When L11 NiCu is calculated with DFT-LDA (remark: doubtful), the DOS within ~0.2 eV of EF is 0.834 states/eV per atom. When the alpha-tantalum metal(001) surface (8.2 Å thick film) is calculated with LDA (VWN), the DOS within ~0.2 eV of EF is 0.811 states/eV per atom. When the intermetallic CoPt2Ni(110) surface (space group Pmmm, #47) (4.4 Å thick film) is calculated with GGA-PBE, the DOS within ~0.2 eV of EF is 1.550 states/eV per atom, the degree of spin polarisation around EF is -61.73 % and the maximum local spin moment is 2.157 Bohr magnetons. We ran PW91 on the (100) surface of Co2ZrSi2 (space group I4/mmm) (3.7 Å film) and found that its DOS within ~0.2 eV of EF is 0.886 states/eV per atom. When the (10-10) facet of Hf2S (dihafnium sulfide) (space group P63/mmc, #194) (8.8 Å thick film) is calculated with revPBE, the DOS within ~0.2 eV of EF is 0.884 states/eV per atom. We ran PBE+D3(BJ) on CuTe (space group Fm-3m) and found that its DOS within ~0.2 eV of EF is 0.504 states/eV per atom and its mean Fermi velocity ⟨vF⟩ is 9.572 10⁵ m/s. We ran DFT-LDA on a (100) surface slab of intermetallic AgIn (ca. 7 Å thick, in the ordered crystal's own setting) and found that its DOS within ~0.2 eV of EF is 0.375 states/eV per atom. When the MnP-type platinum monogermanide(001) surface (space group Pnma, #62) (9.2 Å thick film) is calculated with GGA-PBE (remark: doubtful), the DOS within ~0.2 eV of EF is 0.462 states/eV per atom. When a (100) film of WGeSi (about 8 Å thick) is calculated with GGA-PBE, the DOS within ~0.2 eV of EF is 0.545 states/eV per atom. When the (010) surface of VW3 (space group Cmmm) (6.7 Å film) is calculated with WC, the DOS within ~0.2 eV of EF is 1.023 states/eV per atom. When hafnium tantalum niobium carbide (HfTaNbC3) (space group Imm2, #44) is calculated with GGA-PBE, the DOS within ~0.2 eV of EF is 0.288 states/eV per atom. We ran DFT-LDA on the intermetallic CoPd(10-10) surface (space group P-3m1, #164) (4.5 Å thick film) and found that its DOS within ~0.2 eV of EF is 1.230 states/eV per atom, its degree of spin polarisation around EF is -63.96 % and its maximum local spin moment is 1.870 Bohr magnetons. When zirconium nitride (Zr3N2) (space group R-3c, #167) is calculated with revPBE, the DOS within ~0.2 eV of EF is 0.410 states/eV per atom. When zirconium titanium silicide (ZrTiSi4) (space group Amm2, #38) is calculated with r2SCAN meta-GGA, the DOS within ~0.2 eV of EF is 0.206 states/eV per atom. When a (100) surface slab of InBi (indium bismuthide) (~7 Å thick, outermost Bi replaced by As) is calculated with GGA-PBE (remark: doubtful), the DOS within ~0.2 eV of EF is 0.293 states/eV per atom. We ran GGA-PBE on the intermetallic PdFe3(110) surface (space group Fm-3m, #225) (6.2 Å thick film) and found that its DOS within ~0.2 eV of EF is 0.977 states/eV per atom, its degree of spin polarisation around EF is -62.70 % and its maximum local spin moment is 3.026 Bohr magnetons. We ran GGA-PBEsol on a (111) surface slab of intermetallic CeSn3 (~8 Å thick) and found that its DOS within ~0.2 eV of EF is 1.999 states/eV per atom. When the (110) facet of Mo (molybdenum) (space group Im-3m, #229) (15.6 Å thick film) is calculated with PW91, the DOS within ~0.2 eV of EF is 0.806 states/eV per atom. We ran GGA-PBEsol on the (100) surface of PbSn (space group Pmma) (7.1 Å film) and found that its DOS within ~0.2 eV of EF is 0.459 states/eV per atom. When a (001) surface slab of iridium cobalt silicide (IrCoSi2) (~9 Å thick, outermost Ir replaced by Pt) is calculated with GGA-PBEsol, the DOS within ~0.2 eV of EF is 0.432 states/eV per atom. When the intermetallic TiNbRu2(110) surface (space group P4/mmm, #123) (4.3 Å thick film) is calculated with GGA-PBE (remark: doubtful), the DOS within ~0.2 eV of EF is 0.838 states/eV per atom. When the (11-20) surface of TiS (space group P-6m2) (8.2 Å film) is calculated with r2SCAN+rVV10, the DOS within ~0.2 eV of EF is 0.679 states/eV per atom. We ran PBE+D3(BJ) on Mo1 S2 Se2 Sn1 (space group Cm, #8) and found that its DOS within ~0.2 eV of EF is 0.358 states/eV per atom. We ran GGA-PBE on the intermetallic Fe2CoPd(110) surface (space group P4/mmm, #123) (7.8 Å thick film) and found that its DOS within ~0.2 eV of EF is 0.862 states/eV per atom, its degree of spin polarisation around EF is -60.67 % and its maximum local spin moment is 2.985 Bohr magnetons.